Calculated properties

| Crystal | Symmetry | System | Theory | Remark | Result |
|---|---|---|---|---|---|
| Hf<sub>2</sub>ZrTiO<sub>8</sub> | Pmm2 | under an applied pressure of 4.5 GPa | DFT-r2SCAN | - | a 3.509 angstrom; length of lattice vector b 7.028 angstrom; unit-cell parameter c 5.138 angstrom; crystallographic density D<sub>x</sub> 8.178 g/cc; avg. NN distance r<sub>NN</sub> 1.990 angstrom; minimum distance from Ti to its nearest neighbors 1.923 angstrom |
| GeSb<sub>2</sub>SeTe<sub>3</sub> | - | freestanding sheet | DFT-PBE | doubtful | EA 4.69 eV |
| LiCrF<sub>4</sub> | I4<sub>1</sub>/amd | - | DFT-PBE | - | volume per atom 11.2 Å3/atom |
| HfNb<sub>3</sub>S<sub>8</sub> | I-42m | - | GFN1-xTB (tight binding) | - | lowest zone-centre optic mode frequency (negative when imaginary) 35.90 cm⁻¹ |